DFT results

With r²SCAN, we obtain for the 108 O atoms in amorphous In-Ga oxide (In:Ga = 1:1) (defect-free, quenched sample 1) (remark: such values missed their lab check; a learned potential made the glass) a mean size of the quadrupole coupling C_Q of ¹⁷O (over all) of 4.12 MHz, a mean size of the quadrupole coupling C_Q of ¹⁷O (over the 68 bonded to 3 metals) of 4.99 MHz and a mean size of the quadrupole coupling C_Q of ¹⁷O (over the 40 bonded to 4 metals) of 2.63 MHz.
Calculations on an ordered monolayer of the alcohol C4H10O (R-OH → RO* + H*, R = butyl, H* on a surface anion) on bare (001)-oriented monoclinic HfO₂ surface (3.79 molecules per nm², 1 per cell) with optB88-vdW on rev-vdW-DF2 geometries (remark: not checked against measurements) yield a reaction energy per molecule (from the uncoated surface and the gas, negative if favourable) of -2.54 eV.
With ωB97M-V//PBE0-D3(BJ), we obtain for the gas-phase reaction BiEt3 → BiEt2 + Et (remark: not checked against measurements) a bond dissociation enthalpy at 298 K of 198.0 kJ/mol, a Gibbs energy of reaction at 298 K and 1 bar of 140 kJ/mol, a Gibbs energy of reaction at 500 K and 1 bar of 99 kJ/mol and a Gibbs energy of reaction at 700 K and 1 bar of 59 kJ/mol.
With rev-vdW-DF2, we obtain for Zr(NEtMe)4 adsorbed on bare Mo(110) (coverage 0.65 per nm², intact) (remark: the same calculation in r2SCAN+rVV10 missed its lab check) an adsorption energy (negative if bound) of -3.41 eV.
Calculations on the O atom (of those within 4 Å) whose 1s level changes most at an O vacancy (charge 0) in amorphous mixed oxide of indium, gallium and zinc in the atomic proportions 1:3:2 with r2SCAN with a full core hole (remark: such values missed their lab check; a learned potential made the glass) yield an onset of the O K-edge absorption (where the cross-section reaches 0.25 Mb, with 1 eV broadening, calibrated to ZnO's measured peak, mean over the 3 sites where it's bonded to 1 In and 2 Ga) of 531.95 eV, an onset of the O K-edge absorption (where the cross-section reaches 0.25 Mb, with 1 eV broadening, calibrated to ZnO's measured peak, mean over the 3 sites where it's bonded to 1 In, 2 Ga and 1 Zn) of 532.28 eV, a centroid of the O K-edge absorption (over 528 to 548 eV, with 1 eV broadening, calibrated to ZnO's measured peak, mean over 16 sites) of 538.67 eV, a centroid of the O K-edge absorption (over 528 to 548 eV, with 1 eV broadening, calibrated to ZnO's measured peak, lowest of 16 sites) of 538.27 eV, a centroid of the O K-edge absorption (over 528 to 548 eV, with 1 eV broadening, calibrated to ZnO's measured peak, highest of 16 sites) of 538.96 eV and a scatter (1σ) of the centroid of the O K-edge absorption (over 16 sites) of 0.18 eV.
Calculations on the band of the O-H stretch of OH bonded to Hf and Si (one mode per cell) at the reacting site before the step Hf-O-H* + SiCl4 → Hf-O-SiCl3* + HCl (earlier: HfCl4 binds at O-H and loses Cl as HCl, then H2O replaces the grafted group's Cl with OH, releasing HCl (three times)) on α-cristobalite SiO2(101) with 4.9 single silanols per nm² (1.6 nm² cell) with GGA-PBEsol (remark: not checked against measurements; rough, from few k-points) yield an infrared intensity (per cell, summed over both in-plane directions) of 170 km/mol.
Calculations on a surface O atom (bonded to Ga and In, and to O of the adsorbate; 2.3 Å below the adsorbate-free surface's top heavy atom) beside adsorbed atomic O on bare amorphous InGaZnO4 (coverage 0.86 per nm²) with PBEsol ΔSCF on r2SCAN+rVV10 geometries (remark: its lab check passed, but had no case like this; one small patch, and a learned potential made the glass; a bond of the surface opens; less sure, as electrons probably drifted into a level that the hole pulls down) yield a core-level O 1s binding energy (from the vacuum level of the adsorbate-free surface, calibrated to one measured line) of 538.00 eV and a core-level O 1s binding-energy shift (relative to the substrate's own line) of 1.91 eV.
Calculations on the three-layer twin on (111) in Rh (Fm-3m, No. 225) (both faces together) with r²SCAN (remark: rough) yield an expansion normal to the fault of 0.00 Å.
Calculations on wurtzite AlN with 25% La on the cation sublattice, the La atoms occupying only every other basal plane (stress-free, Al36La12N48 cell) with HSE (remark: this method missed its lab check) yield a calculated band gap (counting any defect levels) of 2.7 eV.
With LAK ΔSCF on r2SCAN geometries, we obtain for a Zn atom (neighbours O at 1.90, 1.93 and 1.96 Å; nearest metal Zn at 2.83 Å; 2.27 Å from the defect) at an O vacancy (charge +2; the missing O was bonded to 1 In and 3 Zn; nearest metals Zn at 2.1 Å, In at 2.2 Å, Zn at 2.3 Å, Zn at 2.4 Å and In at 3.4 Å) in amorphous oxide of In and Zn in the atomic ratio 1:3 (remark: not checked against measurements; a learned potential made the glass; includes a lasting rearrangement of the glass; without the cell's charged background, about 0.2 eV higher per unit of positive charge) a core-level Zn 2p binding-energy shift (relative to its element's mean in the defect-free film) of 0.54 eV.
With HSE, we obtain for a Ge-on-Zr substitution (Ge_Zr) in baddeleyite (ZrO₂) (charge -1, spin 1/2, about C1 symmetry, nucleus: O with 1 Ge at 1.84 Å and 2 Zr at 2.07 to 2.17 Å, 1.84 Å from the atom with the most spin) (remark: this charge is never the stable one) a net p spin on the atom (in its PAW sphere) of 0.063 electrons.
Calculations on an Al atom (bonded to 3 O at 1.75 to 1.85 Å and 1 Al at 2.66 Å; 1.7 Å from the defect's centre; 4.6 Å into the amorphous Al2O3 from the interface at the Ga face (0001) of Al0.25Ga0.75N) at an O vacancy (charge 0; 4.8 Å into the amorphous Al2O3 from the interface at the Ga face (0001) of Al0.25Ga0.75N) in a stack of Al₀.₂₅Ga₀.₇₅N(0001) with an overlayer of Al₂O₃ with HSE (remark: one small model of the interface; the glass has partly ordered; atoms move off their sites) yield an intrinsic-atomic-orbital (IAO) charge of Al (ground state) of 0.95 e.
With HSE06 on r2SCAN geometries, we obtain for an In atom (neighbours O at 2.09, 2.09, 2.10, 2.16 and 2.21 Å; nearest metal Zn at 3.09 Å; 4.26 Å from the defect) at an O vacancy holding one H (charge 0; as H on metal; the missing O was bonded to 2 In, 1 Ga and 1 Zn; nearest metals In at 2.0 Å, In at 2.1 Å, In at 2.5 Å, Zn at 2.6 Å and Ga at 3.2 Å) in amorphous mixed oxide of indium, gallium and zinc in the atomic proportions 3:1:1 (remark: not checked against measurements; a learned potential made the glass; this method's Ga and In couplings were 30 to 70% too small in two measured radicals; the isotropic part lacks core polarization; this form is never the stable one in HSE06) an isotropic ¹¹⁵In hyperfine coupling of 39.3 MHz, a principal ¹¹⁵In hyperfine value (smallest in size) of 37.6 MHz, a principal ¹¹⁵In hyperfine value (middle in size) of 37.9 MHz and a principal ¹¹⁵In hyperfine value (largest in size) of 42.4 MHz.
With ωB97M-V//ωB97X-D3(BJ), we obtain for the pre-reaction complex of the gas-phase ligand exchange Ga(CH₃)₃ + Al(CH₃)₂Cl → Ga(CH₃)₂Cl + Al(CH₃)₃ (singlet) (remark: not checked against measurements) an enthalpy at 298 K relative to the separated reactants of -59.4 kJ/mol.
Calculations on the reaction [C4H9S]* + Ru(tmm)(CO)3 → [C4H9S]Ru(tmm)(CO)2* + CO (Ru(tmm)(CO)3 = tricarbonyl(trimethylenemethane)ruthenium) at a full inhibitor layer of butanethiol (bound by BuSH + OH* → C4H9S* + H2O; 2.7 per nm²), less one molecule per cell, on a-TiO₂ with a surface OH coverage of 4.1 per nm² (1.46 nm² cell, gas at 10 Pa) with transition-state theory on HSE06-D3(BJ)//r2SCAN+rVV10 (remark: not checked against measurements; one patch of a glass that a learned potential made; with estimated vibrations) yield a Arrhenius activation energy of desorption of the gaseous product (250 °C) of 0.19 eV and a log10 of the rate constant of desorption of the gaseous product in s⁻¹ (250 °C) of 12.5.
Calculations on the gas-phase reaction MoO2(Me-amd)2 + NH3 → MoO2(NH2)(Me-amd) + HMe-amd (Me-amd: N,N'-dimethylacetamidinato) with transition-state theory on PBE0-D3(BJ) (remark: not checked against measurements; the saddle lies below the separated products; the barrier from the reactants' complex may be much higher) yield a log10 of the rate per molecule in s⁻¹ under 100 Pa of the co-reactant (200 °C) of -0.5, a log10 of the rate per molecule in s⁻¹ under 100 Pa of the co-reactant (300 °C) of -0.2 and a log10 of the rate per molecule in s⁻¹ under 100 Pa of the co-reactant (400 °C) of 0.0.
With r2SCAN+rVV10, we obtain for a full inhibitor layer of aniline (bound by aniline + OH* → C6H6N* + H2O) on Cu₂O(100) slab with 5.6 bridge-bonded OH per nm² (native Cu oxide model) (1.43 nm² cell, 4.2 molecules per nm²) (remark: this method missed its lab check on layers' densities and losses) a mean reaction energy per molecule of -0.43 eV and a reaction energy of putting back the most weakly held molecule of -0.53 eV.
With harmonic transition-state theory on r2SCAN+rVV10//rev-vdW-DF2, we obtain for the reaction CH3NCH* → CH3NC* + H* on Si-terminated C49-TiSi2(021) (axes a < c < b) (remark: the same calculation in rev-vdW-DF2 missed its lab check on barriers) a log10 of the forward rate constant in s⁻¹ (200 °C) of 5.9, a log10 of the forward rate constant in s⁻¹ (300 °C) of 7.1, a log10 of the forward rate constant in s⁻¹ (400 °C) of 7.9 and a log10 of the backward rate constant in s⁻¹ (300 °C, per site at unit coverages) of 8.9.
With rev-vdW-DF2, we obtain for the surface reaction Co(CO)₃(NO)_ads → Co(CO)₂(NO)_ads + CO_ads over Co(0001) (remark: this method missed its lab check; it probably has a faster way to split; no saddle, as the path falls straight to the products) an energy of the proposed path's top relative to the gas-phase reactant of -2.69 eV.
Calculations on the gas-phase dissociative electron attachment e⁻ + BF2Cl → BFCl⁻ + F with ωB97M-V//ωB97X-D3(BJ) (remark: not checked against measurements) yield a thermochemical threshold energy at 0 K of 5.81 eV.
With PBEsol + defect scattering theory, we obtain for a substitutional Pd impurity (Pd_Ir) in Ir (Fm-3m, No. 225) (remark: spin-orbit coupling would change it) a residual resistivity in the dilute limit of 1.45 μΩ cm per at.%.
Calculations on the reaction O-H* + HfCp2Cl2 → O-Hf(C5H5)2Cl* + HCl (HfCp2Cl2 = dichlorobis(cyclopentadienyl)hafnium) on β-Si3N4(0001) with 6.0 OH and 6.0 NH per nm² (1.50 nm² cell) with optB88-vdW//r2SCAN+rVV10 (remark: r2SCAN+rVV10 missed its lab check on barriers; the saddle may be that of another motion; the slab has a lower form) yield an activation barrier (from the adsorbed state) of 0.79 eV and a transition-state energy (relative to the separated reactants) of -0.10 eV.
With transition-state theory on rev-vdW-DF2//r2SCAN+rVV10, we obtain for the reaction C2H3O2* + H* → AcOH at a full inhibitor layer of acetic acid (bound by AcOH + OH* → C2H3O2* + H2O; 5.4 per nm²) on a-Al₂O₃ with a surface OH coverage of 7.2 per nm² (1.11 nm² cell) (remark: r2SCAN+rVV10 missed its lab check on layers' densities and losses; an unconfirmed saddle; one patch of a glass that a learned potential made; other bonds change too; the loss may only thin the layer; the slab has a lower form; with estimated vibrations) a log10 of the net rate per site in s⁻¹, ignoring competing reactions (150 °C) of -6.4, a log10 of the net rate per site in s⁻¹, ignoring competing reactions (250 °C) of -2.6, a log10 of the net rate per site in s⁻¹, ignoring competing reactions (350 °C) of 0.0 and a log10 of the net rate per site in s⁻¹, ignoring competing reactions (450 °C) of 1.9.
Calculations on the removal of one surface atom as SiHCl2(g) on Si(110), with one H on each top Si atom, after adsorbing 1.6 HCl per nm² (1.25 nm² cell) with rev-vdW-DF2//r2SCAN+rVV10 (remark: not checked against measurements; a rebuilt layer, which a real surface needn't reach; an upper bound) yield a removal energy (at the easiest site found, with any ligands taken from the surface) of 2.98 eV.